r2SCAN meta-GGA predicts that an Ag atom occupying an In lattice site in CsCl-type PdIn (sublattice concentration 1/16) has a density of states within about 0.4 eV of the Fermi energy of 0.313 states/eV per atom. r2SCAN meta-GGA gives WNb2 [P-3m1] (+1% biaxial epitaxial strain on (0001), i.e. {111} referred to the cubic parent cell) a density of states within about 0.4 eV of the Fermi energy of 0.899 states/eV per atom. DFT (PBE) predicts that C54 TiSi2 [Fddd] has a density of states within about 0.4 eV of the Fermi energy of 0.357 states/eV per atom. DFT (PBEsol) predicts that N substituting for O (next to 1 Si) in W2GeSiO8 [Cmmm] (6.25% N) has a density of states within about 0.4 eV of the Fermi energy of 0.155 states/eV per atom. DFT-LDA predicts that VRe2TaO8 [Cmmm] has a density of states within about 0.4 eV of the Fermi energy of 0.444 states/eV per atom, a spin polarization around the Fermi energy of 10.16 % and a maximum atom-resolved spin moment of 0.837 μ_B. revPBE gives NbWO4 [F222] a density of states within about 0.4 eV of the Fermi energy of 0.264 states/eV per atom and a ΔH_mix relative to NbO2 (I41/amd) and WO2 (I41/amd) of -17.40 meV per atom. DFT (PBEsol) predicts that the neutral Zr vacancy in HfZrC2 [R-3m] (28-atom supercell) has a density of states within about 0.4 eV of the Fermi energy of 0.296 states/eV per atom. DFT (PBE) predicts that a free-standing 2D crystal of TaNbSn4Se12 has a density of states within about 0.4 eV of the Fermi energy of 0.283 states/eV per atom. PW91 predicts that the neutral In vacancy in L12 Ag3In (32-atom supercell) (remark: doubtful) has a density of states within about 0.4 eV of the Fermi energy of 0.301 states/eV per atom. DFT-LDA gives IrPtPd2Si4 [Pm] a density of states within about 0.4 eV of the Fermi energy of 0.236 states/eV per atom. LAK predicts that IrRhAl4 [I4/mmm] has a density of states within about 0.4 eV of the Fermi energy of 0.299 states/eV per atom. DFT (PBE) gives Hf2ZrTiSi4 [Pm] (at a (001) biaxial strain of +4.5%, indices referred to the ordered structure's axes) a density of states within about 0.4 eV of the Fermi energy of 0.336 states/eV per atom. DFT-LDA gives fcc Cu a density of states within about 0.4 eV of the Fermi energy of 0.277 states/eV per atom. r2SCAN meta-GGA predicts that a neutral P self-interstitial in Hf3Si3P8 [Imm2] (28-atom supercell) has a density of states within about 0.4 eV of the Fermi energy of 0.318 states/eV per atom. optB88-vdW predicts that an O atom occupying a N lattice site (next to 2 Ti and 4 Zr) in ZrTiN [Cmmm] (O doping level: 12.5%) has a density of states within about 0.4 eV of the Fermi energy of 0.576 states/eV per atom. DFT (PBE) predicts that a N atom occupying a C lattice site in Mo2GaC MAX phase [P63/mmc] (N doping level: 25%) has a density of states within about 0.4 eV of the Fermi energy of 0.612 states/eV per atom. r2SCAN meta-GGA predicts that a neutral B interstitial defect in Pt3NiAl4 [R3] (-0.5% biaxial strain in the (0001) plane (cubic {111}), 32-atom supercell) has a density of states within about 0.4 eV of the Fermi energy of 0.180 states/eV per atom. DFT (PBEsol) gives a neutral Mn antisite on the Ga site in MnPtGa [P63/mmc] (36-atom supercell) a density of states within about 0.4 eV of the Fermi energy of 0.600 states/eV per atom, a spin polarization around the Fermi energy of -28.56 %, a net spin magnetisation per cell of 45.09 μ_B and a maximum atom-resolved spin moment of 3.365 μ_B. DFT (PBEsol) predicts that the neutral Ge vacancy (next to 3 Ge and 1 Sn) in SnSiGe2 [P3m1] (36-atom supercell) has a density of states within about 0.4 eV of the Fermi energy of 0.183 states/eV per atom. r2SCAN+SOC gives Ga substituting for Zn in NiZnAl4 [I422] (1 in 4) a density of states within about 0.4 eV of the Fermi energy of 0.343 states/eV per atom. AM05 gives a S atom occupying a Se lattice site in AgSnSe2 [R-3m] (sublattice concentration 1/14) a density of states within about 0.4 eV of the Fermi energy of 0.282 states/eV per atom. WC predicts that Nb3AsP2 [Cm] has a density of states within about 0.4 eV of the Fermi energy of 0.273 states/eV per atom. DFT (PBEsol) gives In3NPAs [P3m1] a density of states within about 0.4 eV of the Fermi energy of 0.111 states/eV per atom. DFT (PBEsol) gives Nb substituting for Hf in HfWO4 [P4/mmm] (1 in 4) a density of states within about 0.4 eV of the Fermi energy of 0.766 states/eV per atom. DFT (PBE) predicts that Ti8CN7 [Cmmm] has a density of states within about 0.4 eV of the Fermi energy of 0.399 states/eV per atom. DFT (PBEsol) predicts that the neutral Ti vacancy in TiTaO4 [Cmmm] (24-atom supercell) (remark: doubtful) has a density of states within about 0.4 eV of the Fermi energy of 0.000 states/eV per atom. DFT (PBEsol) gives WMo [Cmme] (under -1.6% of biaxial strain in the (001) plane ({110} on the underlying cubic axes)) (remark: doubtful) a density of states within about 0.4 eV of the Fermi energy of 0.520 states/eV per atom. DFT (PBE) gives Pb at a substitutional site in Al [Fm-3m] (Pb doping level: 6.25%) a density of states within about 0.4 eV of the Fermi energy of 0.404 states/eV per atom. r2SCAN meta-GGA gives a Li atom occupying a Cu lattice site (next to 9 Cu and 3 Ni) in NiAgCu2 [P21/m] (Li doping level: 6.25%) a density of states within about 0.4 eV of the Fermi energy of 0.561 states/eV per atom. optB88-vdW predicts that a Bi atom occupying a Se lattice site (site 1 of 2) in 4Hb-TaSe2 (sublattice concentration 1/24) has a density of states within about 0.4 eV of the Fermi energy of 0.583 states/eV per atom. r2SCAN+D3(BJ) gives NbWS2Se2 [Cm] (remark: doubtful) a density of states within about 0.4 eV of the Fermi energy of 0.417 states/eV per atom. LDA (VWN) gives NiCuAl [P3m1] a density of states within about 0.4 eV of the Fermi energy of 0.590 states/eV per atom.